First-principles data

DFT-PBEsol predicts that C_O (next to 1 Sn) in Ruddlesden-Popper barium orthostannate (x_C = 12.5%) has a net spin moment of the cell of 2 μB and a largest spin moment on one atom of 1.163 μB.